First-principles data

Pt7Pd2(0001) surface (P-31m) (t_film = 13.5 Å) was studied in WC, where its calculated band gap equals 0.00 eV.
Within r2SCAN, Y3ZnAl2(10-10) surface (P-3m1) (t_film = 4.4 Å) is found to have a work function of 3.24 eV.